crystal & symmetry & theory & result \\
\hline
Mo4IrRhNi2 & P4/mmm, tetragonal & HSE06 hybrid DFT & mean density of states in a window of roughly ±0.2 eV centred on EF 0.493 states/eV per atom; arithmetic mean of the Voigt and Reuss shear moduli 129.9 GPa; E_Hill 339.9 GPa; C11 388.4 GPa; C12 286.1 GPa; C13 214.2 GPa \\
ScRu2 & Fd-3m, cubic & DFT (PBEsol) & mean density of states in a window of roughly ±0.2 eV centred on EF 1.042 states/eV per atom; arithmetic mean of the Voigt and Reuss shear moduli 46.30 GPa; E_Hill 129.3 GPa; C11 239.2 GPa; C12 193.0 GPa; C44 73.51 GPa \\